First-principles data

## NbWC2 (No. 25), m/n superlattice, m = 1, n = 1
HSE06 results
computed band gap: 0.00 eV

## Mg2YLuAu4Zn4 (No. 10), m/n superlattice, m = 1, n = 1
r²SCAN results
density: 10.12 g/cm³
mean distance to the nearest neighbour: 2.713 Å
lattice constant a: 6.488 Å
lattice constant b: 4.476 Å
lattice constant c: 7.695 Å
β of the conventional cell: 90.08 °

## SrCaO2 (No. 166), m/n superlattice, m = 1, n = 1
rigid-ion Morse (force field) results
bulk modulus: 95 GPa

## MnSe (No. 194)
MACE-MPA-0 (machine-learned potential) results
remark: not the ground state
formation energy: -0.40 eV per atom
lab value: MnSe (Fm-3m): formation enthalpy -178 kJ/mol

## Co2PdNi3 (P3m1)
PBEsol results
formation energy: 0.08 eV per atom

## Mg4PdPtCu6 (R-3m), 1 + 1 superlattice
EAM (force field) results
remark: doubtful: it relaxed to a cell whose proportions differ from the given one's by over 8%
elastic constant C44: 35.40 GPa
Poisson's ratio (Hill average): 0.347
longitudinal speed of sound in a polycrystal: 4.704 km/s
transverse speed of sound in a polycrystal: 2.279 km/s
elastic Debye temperature: 305.0 K

## Ti3Sb (Cmcm)
r²SCAN results
computed band gap: 0.00 eV
lab value: Ti3Sb (phase not stated): band gap 0 eV (a metal, no gap)

## Ni2Pd2Si (No. 35), m/n superlattice, m = 2, n = 2
r²SCAN results
density: 8.882 g/cm³
mean distance to the nearest neighbour: 2.313 Å
lattice constant a: 3.828 Å
lattice constant b: 9.640 Å
lattice constant c: 7.261 Å
mean distance from Pd to its 2 nearest neighbours: 2.385 Å

## MnFeB (No. 127), m/n superlattice, m = 1, n = 1
r²SCAN results
net magnetic moment: 1.38 μB per atom

## RhSnS (No. 14)
MACE-MPA-0 (machine-learned potential) results
bulk modulus: 119 GPa

## Sr2Y2CuAgSeSTe4 (No. 8), m/n superlattice, m = 2, n = 2
vdW-DF results
computed band gap: 0.87 eV

## Hf2ZrTiN2 (No. 10), m/n superlattice, m = 2, n = 2
r²SCAN results
formation energy: -1.33 eV per atom

## LaYScGaC (No. 25), m/n superlattice, m = 2, n = 2
PBEsol results
density: 5.360 g/cm³
mean distance to the nearest neighbour: 2.526 Å
lattice constant a: 4.488 Å
lattice constant b: 4.872 Å
lattice constant c: 10.04 Å
mean distance from Y to its 2 nearest neighbours: 2.411 Å

## In4SbAs2P (No. 6), m/n superlattice, m = 2, n = 2
PET-OMat-S (machine-learned potential) results
shear modulus (Hill average): 23.52 GPa
Young's modulus (Hill average): 60.19 GPa
Poisson's ratio (Hill average): 0.280
Vickers hardness (empirical estimate): 3.551 GPa
longitudinal speed of sound in a polycrystal: 3.851 km/s
transverse speed of sound in a polycrystal: 2.129 km/s

## K2AlRhSeS3 (No. 8), m/n superlattice, m = 2, n = 2
HSE06 results
density: 3.791 g/cm³
mean distance to the nearest neighbour: 2.601 Å
lattice constant a: 15.75 Å
lattice constant b: 3.678 Å
lattice constant c: 12.61 Å
β of the conventional cell: 113.2 °

## Ba6S5 (No. 12)
PET-OMAD-S (machine-learned potential) results
shear modulus (Hill average): 20.46 GPa
Young's modulus (Hill average): 51.57 GPa
highest zone-centre vibration of the computed cell: 212.2 cm⁻¹
Poisson's ratio (Hill average): 0.261
longitudinal speed of sound in a polycrystal: 3.822 km/s
transverse speed of sound in a polycrystal: 2.175 km/s